First-principles data

SnSi5(010) surface (Imm2, orthorhombic), 11.9 Å film, hydrogen-capped | DFT (PBEsol) | VBM depth below vacuum: 4.3 eV
WMoSe4 (C2/m), sheet, 2 layers | r2SCAN+D3(BJ) | VBM depth below vacuum: 5.3 eV
Bi2Sb2SeTe5 (C2/m, monoclinic), 2D form, 2 layers | HSE06@PBE | VBM depth below vacuum: 5.1 eV
SiSn (Pmma), (001) surface, 12.2 Å film, hydrogen-capped | DFT (PBE) | VBM depth below vacuum: 4.5 eV
MgCd2ZnO4(11-20) surface (P3m1, trigonal), 5.1 Å film | DFT-LDA | VBM depth below vacuum: 5.7 eV
La2GaAlO6(100) surface (I4/m, tetragonal), 5.4 Å film | revPBE+D3(BJ) | VBM depth below vacuum: 5.6 eV
WS3 (P4/ncc, tetragonal), 2D form, 1 layer | HSE06@PBE | VBM depth below vacuum: 5.9 eV
AlAs(110) surface, 10.0 Å film | RPBE | VBM depth below vacuum: 5.3 eV [measured: AlAs (F-43m): ionisation energy = 6 eV]